DFT results

N18 Nb1 Ta1 V16 [P-6m2] by DFT-PBEsol => volumetric mass density 7.17 g/cm3, formation energy with respect to competing phases 25 meV/atom, density of states at the Fermi energy 0.14 per eV per atom
Ga1 Nb1 O48 Si22 [P1] by r2SCAN+rVV10 => ΔHf -3.0 eV per atom
Ca4 Co3 Ni1 O24 Si8 [P1] by r2SCAN+U => volumetric mass density 3.76 g/cm3, formation energy with respect to competing phases 0 meV/atom
(001) Ac2 Mg1 N4 Si1 surface [P2_1/m] by HSE06, as a correction to r2SCAN+rVV10 (remark: from the mean of two faces 0.8 eV apart) => HSE06 ionization potential of the most stable surface 3.16 eV, EA (HSE06) 1.37 eV
Be3 Mg1 Se3 Te1 [Pmn2_1] by DFT-r2SCAN => volumetric mass density 4.19 g/cm3, formation energy with respect to competing phases 70 meV/atom, cohesive energy (E_coh) 3.77 eV per atom
O8 S2 Sn1 [P2_1/c], carriers: electrons by HSE06 with spin-orbit coupling where it matters, over all directions => effective mass of electrons 0.45 m₀
MnFe2Co3 [P-3m1], (01-12) surface by DFT-r2SCAN => work function φ 4.9 eV
(50-2) Ir5 Si4 surface [P2_1/m] by DFT-r2SCAN => work function φ 4.9 eV
chalcopyrite MgSnAs2 [I-42d], Li incorporated on the Mg sublattice (LiMg) by a hydrogen-like model (on r2SCAN+rVV10's band mass) (remark: a hydrogen-like estimate) => deepest defect energy level (above the VBM or below the CBM, whichever is closer) 0.03 eV, EA − EV of the dopant 0.03 eV
(001) Cl1 N47 W24 surface [C2] by DFT-r2SCAN (remark: may be polar) => surface energy per unit area 1.4 J/m^2
Cu2 Hg1 Se1 Si1 Te3 [Cm] by r2SCAN+rVV10 => G 24 GPa, Young's modulus of elasticity 63 GPa
Ti3V2Si3 [P63/mcm] by DFT-r2SCAN => volume 14 Å³/atom
(100) Pt8 Ta3 Ti1 surface [Amm2] by DFT-r2SCAN => surface energy per unit area 1.9 J/m^2
B8 Ga2 Sn2 Ti7 [Pmn2_1] by DFT-r2SCAN => G 139 GPa, Young's modulus of elasticity 327 GPa
Y7GeW8O32 [P1] by r2SCAN+U => volume 12 Å³/atom
Mo1 Sb1 Sn1 [P4/mbm] by DFT-r2SCAN => B0 128 GPa